{"compound": "breaking of the In-O bond in a cluster model of In2O3, In(OH)2(H2O)-OIn(OH)2(H2O), on reaction with NH3 in the aqueous phase", "system": "3 additional explicit waters, etchant concentration 1 mol/L, via initial coordination of the entering group to the metal", "method": "r2SCAN-D4/SMD//B3LYP-D4", "remark": "this method missed its lab check; the change with temperature is unreliable; the metal has fewer neighbors than in many solids, so may react far more easily than its film; the metal may hold too few waters; ωB97M-V's barriers on metals are below measured ones; forms with a further bridge, which can be much lower, were left out", "log10 of the per-bond transition state theory rate in s⁻¹ at 80 °C in 1 M etchant": 6.8}